First-principles data

* gold monobromide (AuBr) (space group P3_221, trigonal): HSE06+D3 calculated band gap 3.29 eV
* 4H-strontium manganese trioxide (10-12) (space group P6_3/mmc, hexagonal): r²SCAN surface energy 1.31 J/m2
* Tm6Ta5C11 (space group P2/m, monoclinic): r²SCAN bulk modulus 200 GPa
* GdZn7Ni12O31N (space group P1, triclinic): r2SCAN+U formation energy -1.06 eV/atom
* MoB2O6 (space group C2): r²SCAN magnetic moment 0.00 μB/atom
* Li4CdGe2TeSe6 (space group C2): r²SCAN density 4.19 g/cm³, energy above competing phases 8 meV/atom, cohesive energy 3.19 eV/atom
* Rb4Hf2ZrSn2O12 (space group P-3m1, trigonal): r²SCAN magnetic moment 0.00 μB/atom
* PtTi11O24 (space group Cm): r²SCAN formation energy -3.07 eV/atom